Calculated properties

DFT (r2SCAN) run on reduced-density amorphous InGaZnO4 (ρ = 4.75 g cm⁻³), O atom (bonded to 3 In; 3.27 Å from the defect) at an O vacancy holding two H (charge 0; as two H on metals; the missing O was bonded to 2 In and 1 Zn; nearest metals In at 2.1 Å, In at 2.5 Å, Zn at 2.5 Å, Zn at 2.6 Å and Zn at 3.7 Å) (remark: not checked against measurements; a learned potential made the glass; with the core hole its sign may differ) finished: initial-state O 1s core-level shift (CLS) from the mean O binding energy in the defect-free film = -0.17 eV, O 1s binding energy shift in the initial-state approximation, relative to the same atom without the defect = -0.40 eV